[r2SCAN+rVV10] tetragonal K₄SiSe₄ (P4₂/nmc): electron density of states mass = 0.36 m_e, effective density of conduction states at 300 K = 5.5e+18 per cm³, distance to the next conduction band = 0.20 eV, hole mass = 5.4 m_e, hole density of states mass = 5.3 m_e, effective density of valence states at 300 K = 3e+20 per cm³
[r²SCAN] monoclinic NbVCo₂Ge₂ (niobium vanadium cobalt germanide) (Pm): electron density of states mass = 0.51 m_e, effective density of conduction states at 300 K = 9.2e+18 per cm³, distance to the next conduction band = 0.08 eV, hole mass = 1.5 m_e, hole density of states mass = 2.4 m_e, effective density of valence states at 300 K = 9.1e+19 per cm³
[r²SCAN] monoclinic HoCrO₄F (C2/m): electron density of states mass = 2.2 m_e, effective density of conduction states at 300 K = 8e+19 per cm³, distance to the next conduction band = 0.13 eV, hole mass = 7.7 m_e, hole density of states mass = 12 m_e, effective density of valence states at 300 K = 1e+21 per cm³
[r²SCAN] TlNi2S3 (R-3m): electron density of states mass = 1.1 m_e, effective density of conduction states at 300 K = 2.9e+19 per cm³, distance to the next conduction band = 0.22 eV, hole mass = 2.2 m_e, hole density of states mass = 11 m_e, effective density of valence states at 300 K = 8.6e+20 per cm³
[r²SCAN] trigonal ordered Rb₁.₅Li₀.₅CdH₄ (P-3m1): electron density of states mass = 0.87 m_e, effective density of conduction states at 300 K = 2e+19 per cm³, distance to the next conduction band = 0.90 eV, hole mass = 1.7 m_e, hole density of states mass = 4.8 m_e, effective density of valence states at 300 K = 2.6e+20 per cm³
[r2SCAN+rVV10] rhombohedral KCeSeS (R3m): electron density of states mass = 18 m_e, effective density of conduction states at 300 K = 2e+21 per cm³, distance to the next conduction band of its spin = 0.02 eV, distance to the conduction bottom of the other spin = 0.29 eV, hole mass = 37 m_e, hole density of states mass = 21 m_e
[r²SCAN] orthorhombic Zr₆CCl₁₄ (Cmce): electron density of states mass = 3.9 m_e, effective density of conduction states at 300 K = 2e+20 per cm³, distance to the next conduction band = 0.00 eV, hole mass = 2.7 m_e, hole density of states mass = 4.4 m_e, effective density of valence states at 300 K = 2.3e+20 per cm³
[r²SCAN] trigonal Sc₂CHF (P3m1): electron density of states mass = 3.9 m_e, effective density of conduction states at 300 K = 1.9e+20 per cm³, distance to the next conduction band = 2.39 eV, hole mass = 1.9 m_e, hole density of states mass = 2.0 m_e, effective density of valence states at 300 K = 7.1e+19 per cm³